## Au2Bi2CeLaSb2 [Pmm2], m/n superlattice, m = 1, n = 1
MACE-MPA-0 (machine-learned potential) results
formation energy: -0.7 eV per atom